* orthorhombic Sr2Mg5Al5 (space group Pmmm, no. 47): r2SCAN meta-GGA ε1 at 633 nm -10, imaginary part of the dielectric function at 633 nm 25
* tetragonal La2YMgN (space group P4/mmm, no. 123): r2SCAN+rVV10 shortest Y–N distance 2.38 Å, shortest La–N distance 2.61 Å, shortest La–Mg distance 3.54 Å
* Ra2HOAt (space group C2/m): r2SCAN+rVV10 principal EFG component Vzz at the O site 1.24 ×10²¹ V/m², quadrupole asymmetry parameter for oxygen 0.75, magnitude of the O quadrupole coupling constant 0.766 MHz, highest NQR transition frequency for O 0.211 MHz, principal EFG component Vzz at the H site -0.073 ×10²¹ V/m², quadrupole asymmetry parameter for hydrogen 0.54
* tetragonal Mn3Pd12Cu (space group P4/mmm, no. 123): r2SCAN meta-GGA Mn 3d partial density of states at the Fermi level per eV per Mn atom 0.20, Pd 4d partial density of states at the Fermi level per eV per Pd atom 0.94, Cu 3d partial density of states at the Fermi level per eV per Cu atom 0.18